Simulation summary

formula  space group  functional  result
trigonal Ca1 Mn8 S16  P-3m1  r2SCAN+rVV10  μ_0M_s 0.63 T; spin polarization P at the Fermi energy 100 %
Co3Ni3Si2  R3m  DFT-r2SCAN  plasma frequency 6.06 eV; Fermi velocity vF (rms) 4.22 ×10⁵ m/s; bulk resistivity × electron mean free path 8.01 ×10⁻¹⁶ Ω m²; ħω_p,min 5.71 eV; largest intraband plasma frequency 6.23 eV; ρλ product along the best axis 7.34 ×10⁻¹⁶ Ω m²